DD-PBE0 on HSE06 geometries run on bixbyite indium oxide, complex of an oxygen interstitial and an oxygen interstitial, charge +1, spin 1/2, about C1 symmetry, nucleus: In with 6 O at 2.13 to 2.24 Å, 4.89 Å from the atom with the most spin finished: NQCC of ¹¹⁵In = -82.2 MHz, net unpaired spin inside the atomic Voronoi polyhedron = 0.000 electrons